{"compound": "conversion of HF and Si(OH)(CH2SiH3)3 to SiH3(CH3) and SiF(OH)(CH2SiH3)2 in an aqueous medium", "system": "undissociated species, c = 1 mol/L, pure H2O as implicit solvent only", "method": "LC-ωPBE-D3(BJ)/SMD//B3LYP-D4", "remark": "checked against only a few measurements; the continuum hydrates HF too weakly", "Gibbs energy of reaction at 25 °C [kJ/mol]": -126.8}
{"compound": "aqueous reaction Si(NH2)3(NHSi(OH)3) + H3PO4 → Si(NH2)3(OP(O)(OH)2) + Si(OH)3(NH2)", "system": "undissociated species, c = 1 mol/L, pure H2O as implicit solvent only", "method": "r2SCAN-D4/SMD//B3LYP-D4", "remark": "checked against only a few measurements", "Gibbs energy of reaction at 25 °C [kJ/mol]": -75.7}
{"compound": "conversion of HF + Si(NH2)3(NHSi(OH)3) to SiF(NH2)3 + Si(OH)3(NH2) in water", "system": "undissociated species, c = 1 mol/L, pure H2O as implicit solvent only", "method": "LC-ωPBE-D3(BJ)/SMD//B3LYP-D4", "remark": "checked against only a few measurements; the continuum hydrates HF too weakly", "Gibbs energy of reaction at 25 °C [kJ/mol]": -79.8}
{"compound": "the aqueous reaction HF + GeF2(GeH3)2 → GeF3(GeH3) + GeH4", "system": "undissociated molecules at 1 mol/L in pure water, no explicit solvent", "method": "ωB97M-V/SMD//B3LYP-D4", "remark": "checked against only a few measurements; the continuum hydrates HF too weakly", "Gibbs energy of reaction at 25 °C [kJ/mol]": -44.2, "electronic energy of reaction [kJ/mol]": -35.2}